According to r2SCAN, monoclinic AsB6P5 (No. 8) has a hole mass (harmonic mean over directions) of 0.271 m_e.
At the PBEsol level, monoclinic ordered Mg0.5Cd0.5Te0.25Se0.75 (No. 8) (remark: doubtful) shows a hole mass (harmonic mean over directions) of 0.617 m_e.
According to LDA, orthorhombic calcium orthogermanate (No. 40) (at the lattice parameters of Sr2GeO4) (remark: doubtful) has a hole mass (harmonic mean over directions) of 1.880 m_e.
At the r²SCAN+D3(BJ)-ATM level, triclinic C6H11NO2 (No. 2) (uniaxial strain ε = +1% along [010]) (remark: doubtful: a label or description may not fit the structure that was computed) shows a hole mass (harmonic mean over directions) of 4.326 m_e and a uniaxial stress, positive in tension of 0.206 GPa.